When gaseous MoH(O)(OSi(NH2)3)Br2 is calculated with ωB97X-D3(BJ), the μ_tot is 5.69 D. When RuAl [Pm-3m] (in compression along [100], other stresses relaxed) is calculated with DFT (PBEsol) (remark: past the first instability in r2SCAN), the compressive Cauchy stress at a compressive strain of 28% is 148.4 GPa and the compressive Cauchy stress at a compressive strain of 30% is 173.3 GPa. We ran r2SCAN+rVV10 on wurtzite GaN with Zn on 6.25% of the cation sites and compensating vacancies on 2.08% of the N sites (stress-free, one quasi-random Ga45Zn3N47 cell, single domain) (remark: not checked against measurements) and found that its piezoelectric constant e33 is 0.82 C/m2, its piezoelectric constant e31 is -0.42 C/m2, its piezoelectric constant e15 is -0.31 C/m2 and its clamped-film piezoelectric coefficient e31,f is -0.63 C/m2. When a Zn atom (bonded to 4 O; 3.38 Å from the defect) at an O vacancy holding one H (charge +1; as H on metal; the missing O was bonded to 1 In, 2 Ga and 1 Zn; nearest metals Ga at 1.7 Å, In at 2.5 Å, Ga at 2.6 Å, Zn at 2.7 Å and Ga at 3.4 Å) in low-density a-InGaZnO₄ (ρ = 5.53 g/cm³) is calculated with DFT (r2SCAN) (remark: such values missed their lab check; a learned potential made the glass), the nuclear quadrupole coupling constant C_Q of ⁶⁷Zn is -22.6 MHz and the electric-field-gradient (EFG) asymmetry η is 0.68.